Computed values

r²SCAN+rVV10 gives I1 Ir1 La2 (R-3m, No. 166) a V/N of 31.5 Å3/atom.

r²SCAN predicts that Li9Al4Sn5 (P-3m1) has a V/N of 19.3 Å3/atom.